{"formula": "B2 MgY", "sg": "Pm-3m, cubic", "expt.": "shear modulus = 26.8 GPa (Voigt average from measured stiffnesses), bulk modulus = 42 GPa (Voigt average from measured stiffnesses)", "xc": "DFT (r2SCAN)", "shear modulus [GPa]": 25.6, "Young's modulus [GPa]": 64.3, "Poisson ratio": 0.26, "density [g/cm³]": 3.39, "hydrostatic bulk modulus [GPa]": 44.2, "universal anisotropy index": 2.6}
{"formula": "orthorhombic Al8Co2Sm", "sg": "Pbam, orthorhombic", "xc": "DFT (r2SCAN)", "shear modulus [GPa]": 77.0, "Young's modulus [GPa]": 188, "Poisson ratio": 0.22, "density [g/cm³]": 4.60, "hydrostatic bulk modulus [GPa]": 113, "universal anisotropy index": 0.10}
{"formula": "orthorhombic Al2S4Sr", "sg": "Fddd, orthorhombic", "xc": "DFT (r2SCAN)", "shear modulus [GPa]": 25.9, "Young's modulus [GPa]": 64.9, "Poisson ratio": 0.25, "density [g/cm³]": 2.72, "hydrostatic bulk modulus [GPa]": 42.5, "universal anisotropy index": 0.49}
{"formula": "monoclinic Pd4Si3Sn", "sg": "Pm, monoclinic", "xc": "DFT (r2SCAN)", "shear modulus [GPa]": 52.6, "Young's modulus [GPa]": 140, "Poisson ratio": 0.34, "density [g/cm³]": 8.15, "hydrostatic bulk modulus [GPa]": 142, "universal anisotropy index": 1.5}